Simulation summary

Formula & Space group & System & Functional & Remark & Result \\
\hline
Sc3Ir2Sn3 intermetallic & P-62m, #189 & - & DFT (r2SCAN) & - & unsigned quadrupole coupling constant (QCC) of Ir 333 MHz; highest ν_NQR(Ir) 166 MHz \\
CaBiB2O6 & R-3, #148 & - & DFT (r2SCAN) & - & electron band mass 2.00 mₑ \\
ErSi deposited on AlGaN2 (10-10) & - & - & r2SCAN with HSE06 band edges & this method failed its lab check; 4f levels left out & Φ_Bn 1.62 eV; Φ_Bp 2.56 eV \\
Pb2ZrTiO6 & R3m & As on O's site, site 9b at 0.18 0.82 0.8, in the growth that favours it most & r2SCAN with HSE06 band edges & further charges may be stable & E_f(q = +2, E_F = E_VBM) 0.69 eV \\
BaSm2Se4 & Pnma & - & r2SCAN+rVV10 and r2SCAN & - & m_pol (holes) 1.3 mₑ \\
YBiSe3 (yttrium bismuth selenide) & R3m, #160 & - & r2SCAN+rVV10 & - & root-mean-square displacement of Y along one axis at 298 K 0.093 Å; root-mean-square displacement of Bi along one axis at 298 K 0.109 Å; root-mean-square displacement of Se along one axis at 298 K 0.099 Å \\
MnAl12 & Im-3 & - & DFT (r2SCAN) & - & paramagnetic Curie–Weiss temperature -564 K; magnon bandwidth W 312 meV; highest magnon speed 170 km/s \\
V2Pd2Pt intermetallic & Cmmm, #65 & - & r2SCAN+SOC & - & vanadium orbital moment m_orb for the [1 0.01 0] spin direction 0.005 μ_B \\
Ra2In2O5 & Ima2 & Cl on O's site, site 8c at 0.14 0.05 0.48, in the growth that favours it most & r2SCAN with HSE06 band edges & - & formation energy for E_F in the middle of the band gap 0.64 eV \\
Bi2CuRuO6 (bismuth copper ruthenium oxide) & P21/c, #14 & - & r2SCAN shifted to the HSE06 gap & - & direct contribution to the absorption coefficient at 589 nm 25 per μm \\
ZrFeSi & Pnma & - & r2SCAN+SOC & - & anisotropy constant K 0.44 MJ/m³; magnetocrystalline anisotropy energy 0.13 meV per magnetic atom; anisotropy field 2.2 T; magnetic hardness parameter √(K/(μ₀M_s²)) 1.46; theoretical limit of the magnetic energy product (BH)_max 52 kJ/m³ \\
OsOBrCl & Imm2, #44 & 189Os nuclear gamma resonance (NGR) spectrum & r2SCAN+rVV10 & - & quadrupole coupling eQV_zz at the Os site -25.87 mm/s; EFG tensor eigenvalue V_zz for Os -36.3 ×10²¹ V/m²; asymmetry parameter of the electric field gradient at Os 0.19 \\